PBE+D3(BJ) run on 1T-PtSe2 (space group P-3m1), +1.5% biaxial strain in the (0001) plane finished: density of states N(E) averaged over approximately EF ± 0.2 eV = 0.246 states/eV per atom, E_strain = 5.286 meV per atom, mean in-plane stress σ∥ (positive = tensile) = 2.842 GPa